First-principles data

## carbon diselenide (P42/mnm, No. 136), initial structure: P41212
SevenNet-0 (machine-learned potential) results
remark: doubtful: it includes the strain energy of another functional's geometry
structural energy difference relative to the P42/mnm form: 2.16 meV atom⁻¹